## [VOF(OH)(H$_{2}$O)$_{3}$] species in an aqueous medium, distorted octahedral, doublet
ωB97M-V/SMD//B3LYP-D4 with no outer waters results
Wiberg bond order of the V–F bond: 0.47
Wiberg bond index (WBI) of the V–oxo bond: 1.98
vanadium–hydroxo Wiberg bond order (WBO): 0.62
lowest V–OH2 Wiberg bond index: 0.10
highest Wiberg bond index (WBI) between V and a coordinated water molecule: 0.31